DFT results

| formula | space group | system | functional | remark | result |
|---|---|---|---|---|---|
| Ta₃Ga | Pm3̄n, cubic | - | LDA | - | density of states within about 0.2 eV of the Fermi energy 1.385 states/eV per atom |
| K₂YO₆I | Fm3̄m, cubic | (001) in-plane biaxial strain of +3%, no out-of-plane cell relaxation | MACE-MPA-0 (machine-learned potential) | without LO-TO splitting | highest optical phonon frequency at Γ 653 cm⁻¹ |
| Mg₂Hg₄S₃Se₃ | P2/m, monoclinic | - | r2SCAN | - | density of states within about 0.4 eV of the Fermi energy 0.218 states/eV per atom |
| AgLa₂Y | I4̄m2, tetragonal | constrained to the MgLa₂Y lattice | HSE06 | doubtful: the average over energy may be far from the value at the Fermi level itself, and can even change the other way | density of states within about 0.2 eV of the Fermi energy 1.431 states/eV per atom |
| MgZnO₂ | P3̄m1, trigonal | uniaxial strain ε = -0.5% along [0001] | PET-OMat-S (machine-learned potential) | - | average volume per atom 9.9 Å³ per atom |
| WMoRu3Rh3 | Amm2 | - | HISS | - | calculated band-gap energy 0.00 eV |
| Mg3Ir2Ag | P4/mmm | - | SevenNet-l3i5 (machine-learned potential) | - | second-order elastic constant C44 48.32 GPa; VRH Poisson's ratio 0.369; longitudinal wave velocity of the polycrystalline aggregate 3.722 km s⁻¹; isotropic aggregate V_S 1.695 km s⁻¹; Debye temperature derived from elastic moduli 226.5 K |
| AgLiCu2Br4 | I222 | on the lattice of KLiCu2Br4 | PET-OMAD-S (machine-learned potential) | without LO-TO splitting | highest optical phonon frequency at Γ 274 cm⁻¹ |
| Cs₂SnCl₃Br | I4mm, tetragonal | - | SevenNet-0 (machine-learned potential) | - | bulk modulus 13 GPa |
| WC-type NbN | - | - | PBEsol+DMFT | - | largest persistent d-electron local moment in the paramagnet 0.033 μB; largest instantaneous d-electron local moment 1.566 μB; quasiparticle mass enhancement 1.071 |
| Pt3Se8 | R-3 | - | SevenNet-0 (machine-learned potential) | - | bulk modulus 46 GPa |
| CaCuAg | Imma, orthorhombic | - | PBEsol | - | average volume per atom 19.0 Å³ per atom |
| CdAl₃N | Pm3̄m, cubic | constrained to the CdSc₃N lattice | r2SCAN | - | lowest optical-branch frequency at the BZ center (negative for an imaginary mode) -255.6 cm⁻¹ |
| HgZn₂Te₃ | P3m1, trigonal | +1.2% shear, axes [11̄00] and [112̄0] | PET-OMAD-S (machine-learned potential) | without LO-TO splitting | highest optical phonon frequency at Γ 184 cm⁻¹ |
| Cd₄Zn₃S₆Se | R3m, rhombohedral | - | PBEsol | - | lowest optical-branch frequency at the BZ center (negative for an imaginary mode) 24.50 cm⁻¹ |
| ZnAl₂SiN₄ | I4̄2m, tetragonal | - | PBEsol+D3(BJ) | - | calculated band-gap energy 3.21 eV |
| Be₂Cd₃STe₄ | Imm2, orthorhombic | under 6 GPa pressure | r2SCAN | - | lattice constant a 4.077 Å; b 20.60 Å; unit-cell parameter c 5.924 Å; density ρ 5.993 g/cm3; ⟨d_NN⟩ 2.372 Å; minimum first-shell distance around Cd 2.524 Å |
| Ti₃VGa₂N₂ | P3m1, trigonal | - | SG4 | - | formation enthalpy -1.21 eV/atom |
| BaCa₃CdTe₅ | Cm, monoclinic | - | r2SCAN | without LO-TO splitting | highest optical phonon frequency at Γ 197 cm⁻¹ |
| AgInGeTe₄ | I4̄, tetragonal | - | PBEsol | - | average volume per atom 32.8 Å³ per atom |
| BaTiV₂O₈ | P3̄m1, trigonal | - | HSE06 | - | lowest optical-branch frequency at the BZ center (negative for an imaginary mode) 38.53 cm⁻¹ |
| IrCuAl3 | I4mm | - | MACE-MPA-0 (machine-learned potential) | - | formation enthalpy -0.40 eV/atom |
| Ta₃Ir₆CuAu₂ | Immm, orthorhombic | - | optB88-vdW | doubtful: it includes the strain energy of another functional's geometry | energy of mixing ΔE_mix (reference states: TaIr₂Cu and TaIr₂Au, both in space group I4/mmm) -0.351 meV atom⁻¹ |
| VZnBr₄ | C2/m, monoclinic | - | rVV10 | not the ground state | lowest optical-branch frequency at the BZ center (negative for an imaginary mode) 68.55 cm⁻¹ |